Computed values

| compound | symmetry | case | theory | distance between the B-N neighbours that the load stretches most (at 0% tensile strain) [Å] | distance between the B-N neighbours that the load stretches most (at 1% tensile strain) [Å] | distance between the B-N neighbours that the load stretches most (at 2.5% tensile strain) [Å] | distance between the B-N neighbours that the load stretches most (at 5% tensile strain) [Å] | distance between the B-N neighbours that the load stretches most (at 7.5% tensile strain) [Å] | distance between the B-N neighbours that the load stretches most (at 10% tensile strain) [Å] |
|---|---|---|---|---|---|---|---|---|---|
| BN | P6₃/mmc, #194 | layered hexagonal structure, in tension along [0001], other stresses relaxed | r²SCAN+rVV10 | 1.443 | 1.443 | 1.443 | 1.443 | 1.443 | 1.443 |